Simulation summary

According to r²SCAN+rVV10 shifted to the HSE06 gap, C6H15NO8 (space group P21) has a direct absorption edge (α = 1 μm⁻¹) of 6.47 eV, a calculated blueshift of the absorption onset from the bandgap of 0.11 eV, a direct absorption edge (α = 10 μm⁻¹) of 6.76 eV, an α at 589 nm (direct transitions only) of 0.00 per μm and an ideal solar cell efficiency η (thickness L = 0.5 μm, direct absorption) of 0.0 %.

According to r²SCAN shifted to the HSE06 gap, the sodium silver fluoride NaAgF4 (space group I4/mcm) has a direct absorption edge (α = 1 μm⁻¹) of 3.80 eV, a calculated blueshift of the absorption onset from the bandgap of 0.34 eV, a direct absorption edge (α = 10 μm⁻¹) of 4.73 eV, an α at 589 nm (direct transitions only) of 0.00 per μm and an ideal solar cell efficiency η (thickness L = 0.5 μm, direct absorption) of 0.4 %.

According to r²SCAN shifted to the HSE06 gap, the cesium strontium cadmium fluoride Cs3SrCd2F9 (space group P-3m1) has a direct absorption edge (α = 1 μm⁻¹) of 7.06 eV, a calculated blueshift of the absorption onset from the bandgap of 0.63 eV, a direct absorption edge (α = 10 μm⁻¹) of 7.75 eV, an α at 589 nm (direct transitions only) of 0.00 per μm and an ideal solar cell efficiency η (thickness L = 0.5 μm, direct absorption) of 0.0 %.

According to r²SCAN+rVV10 shifted to the HSE06 gap, C9H3DyO6 (space group P4322) (remark: 4f levels left out) has a direct absorption edge (α = 1 μm⁻¹) of 4.93 eV, a calculated blueshift of the absorption onset from the bandgap of 0.00 eV, a direct absorption edge (α = 10 μm⁻¹) of 4.98 eV, an α at 589 nm (direct transitions only) of 0.00 per μm and an ideal solar cell efficiency η (thickness L = 0.5 μm, direct absorption) of 0.0 %.